Computed values

H2O adsorbed on a full inhibitor layer of butanoic acid (bound by nPrCOOH + OH* → C4H7O2* + H2O; 3.4 per nm²) on a-SiO2 slab with 4.1 surface OH per nm² (cell footprint 1.45 nm²) was studied in r2SCAN+rVV10 (remark: one patch of a glass that a learned potential made; the slab has a lower form), where its shift in the slab cell's dipole moment caused by adsorption (positive end towards vacuum counted as positive) equals -0.01 e Å, its ΔE_ZPE of adsorption equals 0.10 eV and its ΔS_ads (harmonic, 250 °C, 1 bar) equals -144 J/(mol K).
MoF6 adsorbed on θ-TaN(0001) with 1 ML NH on the next-layer N sites (cell footprint 0.89 nm²) was studied in r2SCAN+rVV10 (remark: includes a rearrangement of the surface), where its shift in the slab cell's dipole moment caused by adsorption (positive end towards vacuum counted as positive) equals -1.33 e Å, its ΔΦ_ads equals 2.71 eV, its ΔE_ZPE of adsorption equals 0.02 eV and its ΔS_ads (harmonic, 250 °C, 1 bar) equals -164 J/(mol K).
Within r2SCAN+rVV10, dicarbonyl(methylcyclopentadienyl)(nitrosyl)molybdenum adsorbed on a-WO3 surface (4.1 OH nm⁻²) representing the native oxide of tungsten (cell footprint 1.46 nm²) (remark: one patch of a glass that a learned potential made) is found to have a shift in the slab cell's dipole moment caused by adsorption (positive end towards vacuum counted as positive) of 0.40 e Å, a ΔE_ZPE of adsorption of 0.03 eV and a ΔS_ads (harmonic, 250 °C, 1 bar) of -192 J/(mol K).
Within r2SCAN+rVV10, H2 adsorbed on Cu2O(100) with 5.6 bridging OH per nm² (a model of copper's native oxide), carrying the product of MoCp2H2 → MoH(C5H5)2* + H* (cell footprint 1.43 nm²) is found to have a shift in the slab cell's dipole moment caused by adsorption (positive end towards vacuum counted as positive) of -0.01 e Å, a ΔE_ZPE of adsorption of 0.04 eV and a ΔS_ads (harmonic, 250 °C, 1 bar) of -65 J/(mol K).
MoO2Cl2 adsorbed on amorphous HfO2 with 6.7 F per nm² (1.19 nm² cell) was studied in r2SCAN+rVV10 (remark: includes a rearrangement of the surface; one patch of a glass that a learned potential made; the slab has a lower form), where its shift in the slab cell's dipole moment caused by adsorption (positive end towards vacuum counted as positive) equals -0.53 e Å, its ΔE_ZPE of adsorption equals 0.04 eV and its ΔS_ads (harmonic, 250 °C, 1 bar) equals -191 J/(mol K).
Tetrakis(tert-butoxo)hafnium adsorbed on amorphous Si3N4 with 4.3 F and 4.3 NH per nm² (1.16 nm² cell) was studied in r2SCAN+rVV10 (remark: crowded by its periodic images; one patch of a glass that a learned potential made; the slab has a lower form), where its shift in the slab cell's dipole moment caused by adsorption (positive end towards vacuum counted as positive) equals 0.45 e Å, its ΔE_ZPE of adsorption equals 0.07 eV and its ΔS_ads (harmonic, 250 °C, 1 bar) equals -246 J/(mol K).
(tert-butylimido)tris(dimethylamido)tantalum adsorbed on bare Cu(111) (1.48 nm² cell) was studied in r2SCAN+rVV10, where its shift in the slab cell's dipole moment caused by adsorption (positive end towards vacuum counted as positive) equals 0.99 e Å, its ΔΦ_ads equals -1.21 eV, its ΔE_ZPE of adsorption equals 0.07 eV and its ΔS_ads (harmonic, 250 °C, 1 bar) equals -285 J/(mol K).
Mo(CO)6 adsorbed on clean tungsten-terminated WC(0001) (cell footprint 0.88 nm²) was studied in r2SCAN+rVV10, where its shift in the slab cell's dipole moment caused by adsorption (positive end towards vacuum counted as positive) equals 0.06 e Å, its ΔΦ_ads equals -0.12 eV, its ΔE_ZPE of adsorption equals -0.04 eV and its ΔS_ads (harmonic, 250 °C, 1 bar) equals -251 J/(mol K).